Calculated properties

- otherwise H-covered Si(110), reaction SiH3* + H* → SiH2* + H2(g) (elimination from an adsorbed fragment; the group's H leaves with the other site's H) at two bonded surface atoms (Si-SiH3 and Si-H), 1.25 nm² cell: r2SCAN+rVV10 (remark: not checked against measurements; the path's product lies well above the lowest) reverse reaction barrier relative to the adsorbed product state 0.20 eV